crystal	space group	system	experiment	method	remark	result
Cd4ZnSTe4	R3m, No. 160	ε_biax = -1.5% in the (11-20) plane	-	DFT-HSE06	-	lowest zone-center optical phonon frequency (negative if imaginary) 22.34 cm⁻¹
Zr2RuAl3	R-3m, No. 166	-	-	DFT-r2SCAN	-	mass per unit volume 5.906 g/cm^3; average nearest-neighbour interatomic distance 2.749 Å; length of lattice vector a 5.276 Å; cell length c 12.75 Å; average Zr-site bond length (16 nearest neighbors) 3.114 Å
CsVOCl4	C2, No. 5	-	-	DFT-PBEsol	doubtful	mean high-frequency relative permittivity 3.380; direction-averaged n(0) 1.838
K2HgSnSe4	I-42m, No. 121	(001)-plane biaxial strain: +3%, cell clamped out of plane	unstrained K2HgSnSe4 (tetragonal): band gap = 2.01 eV	DFT-HSE06	-	theoretical E_gap 2.42 eV